| Compound | Symmetry | System | Theory | Remark | Result |
|---|---|---|---|---|---|
| amorphous Al2O3 with 7.2 OH per 100 Å² of surface | - | reaction O-[C3H9Si]* + MoO2Cl2 → O-MoOCl2(O[C3H9Si])* at a full inhibitor layer of chlorotrimethylsilane (bound by SiMe3Cl + H* → SiC3H9* + HCl; 2.7 per nm²), A = 1.11 nm² per cell | rev-vdW-DF2//r²SCAN+rVV10 | not checked against measurements; one patch of a glass that a learned potential made; the slab has a lower form | transition-state energy (relative to the separated reactants) 0.95 eV; activation barrier (from the adsorbed state) 1.41 eV; reaction energy (from the separated reactants to the adsorbed products) -0.30 eV |
| non-crystalline In–Ga–Zn oxide with [In]:[Ga]:[Zn] = 5:1:3 | - | O atom (bonded to 4 In; 3.09 Å from the defect) at interstitial H (charge +1; as a hydroxyl; nearest metals Zn at 2.2 Å, Ga at 2.5 Å, In at 2.7 Å, In at 2.7 Å and In at 2.7 Å) | HSE06 on r²SCAN geometries | such values missed their lab check; a learned potential made the glass; the structure isn't a minimum in HSE06; the sign means little, as η is near 1 | quadrupole coupling C_Q of ¹⁷O 2.53 MHz |
| Si–Si oxidation reaction between the HO2⁻ anion and the Si(SiH3)2(OH)–SiH3 molecular cluster model of silicon in water | - | 1 mol L⁻¹ etchant, stepwise oxidation mechanism, no extra explicit waters | r²SCAN-D4/SMD//B3LYP-D4 | this method missed its lab check; the change with temperature is unreliable; with so few waters the separated reactants lie too high, so the etchant seems too reactive | log10 of the Eyring rate per bond in s⁻¹ (80 °C, 1 mol/L of etchant) 5.9 |
| an isolated pair of neutral Sc and Pt atoms | - | lowest electronic state found, head-on collision, by centre-of-mass energy | scalar-relativistic PBE0 | not checked against measurements; lacks spin-orbit coupling, which matters here | distance of closest approach (at 1 eV) 1.647 Å; distance of closest approach (at 3 eV) 1.594 Å; distance of closest approach (at 10 eV) 1.474 Å; distance of closest approach (at 30 eV) 1.302 Å; distance of closest approach (at 100 eV) 1.070 Å |
| gas-phase ligand-exchange TS for NbCl5 + Al(CH3)3 → Nb(CH3)Cl4 + Al(CH3)2Cl | - | step 2 of 2 along the singlet reaction coordinate | ωB97X-D3(BJ) | - | magnitude of the imaginary frequency 74 cm-1; total Hirshfeld charge on the first reactant's atoms -0.08 e |
| surface reaction N2H4* + O* ⟶ NH2NH* + OH* on the W(110) slab | - | - | optB88-vdW//rev-vdW-DF2 | the same calculation in rev-vdW-DF2 missed its lab check; the barrier may be too low, as DFT didn't follow the whole path | activation barrier from the separately adsorbed reactants 0.59 eV |
| TiN(111)–monoclinic HfO2(001)–TiN(111) sandwich structure | - | Hf atom (bonded to 6 O at 1.99 to 2.36 Å; 2.7 Å into the monoclinic HfO2(001) from the electrode's outer plane) in a stack | PBEsol ΔSCF on r²SCAN geometries | atoms' shifts narrowly missed their lab check; one small model of the interface; a final state screened by an electron from the metal, up to 1 eV under the poorly screened one; the oxide's binding energies are probably too high | difference of the Hf 4f binding energy from that of gaseous HfF4 (the solid's counted from the Fermi level, and the gas's from the vacuum level) -8.75 eV |
| gaseous B2H6 | - | name: diborane | B2GP-PLYP-D3(BJ)//ωB97X-D3(BJ) | - | vertical ionization energy 12.03 eV; adiabatic ionization energy 11.12 eV |
| C | Fd-3m | Rh on C's site, in its lowest form at each charge | r2SCAN | - | relaxation volume (charge +1, Fermi level at the valence band top) 11.8 Å³; relaxation volume (charge +1, Fermi level at the conduction band bottom) 12.7 Å³; slope of the formation energy with tensile biaxial strain in the (001) plane (charge +1, Fermi level at the valence band top) -595 meV/%; slope of the formation energy with tensile strain under uniaxial stress along [110] (charge +1, Fermi level at the valence band top) -294 meV/% |
| gaseous Mn(CO)5⁻ | - | singlet, anion of: pentacarbonylmanganese | ωB97X-D3(BJ) | - | zero-point energy 1.163 eV |
| pristine monoclinic HfO2(-111) | - | reaction Hf(acnac)2* + Hacnac(g) → Hf(acnac)3* + H* (on O) (acnac = 4-iminopent-2-en-2-olate) at a top Hf atom (originally bonded to 6 O), surface area of 1.31 nm² per cell | HSE06-D3(BJ)//r²SCAN+rVV10 | not checked against measurements; a state may be metastable; crowded by its periodic images; the last uptake includes an O atom's return to its site | reaction energy of the ligand's uptake -0.55 eV |
| Al3Ta | No. 139 | exchange of a host Al atom with a neighboring Al vacancy, Al(2b) → Al(4d) jump, d = 2.86 Å, fractional displacement (0, -0.5, 0.25), D0_22 structure | LAK + a wind-force scattering model | the same calculation in r2SCAN missed its lab check; may be far off, as the crystal has few carriers; the calculated sign isn't robust; its sign is often wrong in transition metals | electron-wind coefficient K, the wind's effective charge times the resistivity (negative if pushed along the electron flow) (current along the jump) -26 μΩ cm |